Calculations on r-boron nitride (R3m, No. 160) (carriers: holes) with PBEsol, with HSE06's band energies yield a thermopower magnitude at a hole density of 10¹⁸ cm⁻³ from the same model of 650 μV K⁻¹ and a hole density-of-states effective mass (HSE06 bands) of 6.10 m₀.

With PBEsol, with HSE06's band energies, we obtain for orthorhombic Be2AsN3 (Imm2, No. 44) (carriers: holes) a thermopower magnitude at a hole density of 10¹⁸ cm⁻³ from the same model of 590 μV K⁻¹ and a hole density-of-states effective mass (HSE06 bands) of 2.91 m₀.

Calculations on cubic RbAu (rubidium auride) (Fm-3m, No. 225) (carriers: holes) with PBEsol, with HSE06's band energies yield a thermopower magnitude at a hole density of 10¹⁸ cm⁻³ from the same model of 630 μV K⁻¹ and a hole density-of-states effective mass (HSE06 bands) of 3.93 m₀.

With PBEsol, with HSE06's band energies, we obtain for triclinic ZnCdSi2As2P2 (P1, No. 1) (carriers: holes) (remark: not converged) a thermopower magnitude at a hole density of 10¹⁸ cm⁻³ from the same model of 380 μV K⁻¹.